Computed values

Task: estimate the GGA-PBEsol result for titanium nickel cobalt silicide (TiNiCo2Si2) (Pmc21) (m/n superlattice, m = 1, n = 1).
Answer: mean distance from Ni to its 16 nearest neighbours 2.772 Å